Simulation summary

Crystal  Symmetry  Method  Result
tetragonal ErNi4P2  P42/mnm, no. 136  DFT-r2SCAN  absorption of a small sphere in water (400 to 700 nm) 21 μm²/μm³; absorption of a small sphere in water (700 to 1350 nm) 6.3 μm²/μm³
SbAs3  Pmm2  DFT-r2SCAN  reflectance (450 nm) 64 %; reflectance (550 nm) 62 %; reflectance (633 nm) 60 %; reflectance (650 nm) 60 %
trigonal PoSe2Sr3  P-3m1, no. 164  r2SCAN+rVV10  calculated least direct gap 2.40 eV; calculated band gap with spin-orbit coupling 1.11 eV
orthorhombic Se5Sr2Te  P21212, no. 18  DFT-HSE06  calculated band gap 0.3 eV
triclinic La6Rh4Y  P1, no. 1  DFT-r2SCAN  mean Bader charge (La) 1.03 e; mean Bader charge (Y) 1.23 e; mean Bader charge (Rh) -1.85 e
orthorhombic BaMg6Sr6  Immm, no. 71  DFT-r2SCAN  states at the Fermi level per eV per atom of its element (Ba 5d) 1.19; states at the Fermi level per eV per atom of its element (Sr 4d) 1.23
monoclinic S12Si3Y4  P21/c, no. 14  DFT-r2SCAN  volume 23 Å³ per atom
tetragonal GaPd2Pt  P4/mbm, no. 127  DFT-r2SCAN  volume 15 Å³ per atom
tetragonal GaTa2  I4/mcm, no. 140  DFT-r2SCAN  interband ε2 (0.5 eV) 37; interband ε2 (0.75 eV) 25; interband ε2 (1 eV) 25; interband ε2 (1.25 eV) 23; interband ε2 (1.5 eV) 21; interband ε2 (2 eV) 23
trigonal Nb7S8  P3m1, no. 156  DFT-r2SCAN  energy of formation -1.2 eV per atom
CaLa2ScTe4  P2/m  r2SCAN+rVV10  states at the Fermi level per eV per atom of its element (Ca 3d) 0.26; states at the Fermi level per eV per atom of its element (La 5d) 1.07; states at the Fermi level per eV per atom of its element (La 4f) 0.20; states at the Fermi level per eV per atom of its element (Sc 3d) 1.36; states at the Fermi level per eV per atom of its element (Te 5s) 0.004; states at the Fermi level per eV per atom of its element (Te 5p) 0.071
orthorhombic Ca2Cu5Pd5  Pmmm, no. 47  DFT-r2SCAN  absorption of a small sphere in water (400 to 700 nm) 20 μm²/μm³; absorption of a small sphere in water (700 to 1350 nm) 6.3 μm²/μm³
tetragonal Ga2IrLi2RhTi2  P-4m2, no. 115  DFT-r2SCAN  interband ε2 (0.5 eV) 16; interband ε2 (0.75 eV) 9.4; interband ε2 (1 eV) 5.9; interband ε2 (1.25 eV) 3.3; interband ε2 (1.5 eV) 8.1; interband ε2 (2 eV) 30
orthorhombic Al5CaPt3  Cmcm, no. 63  DFT-r2SCAN  volume 18 Å³ per atom
trigonal Bi2PtRh  P-3m1, no. 164  DFT-r2SCAN  states at the Fermi level per eV per atom of its element (Rh 4d) 0.61; states at the Fermi level per eV per atom of its element (Pt 5d) 0.34; states at the Fermi level per eV per atom of its element (Bi 6s) 0.079; states at the Fermi level per eV per atom of its element (Bi 6p) 0.39
K2CeBr4Cl2  C2/m  DFT-HSE06  calculated least direct gap 2.68 eV; calculated band gap with spin-orbit coupling 2.54 eV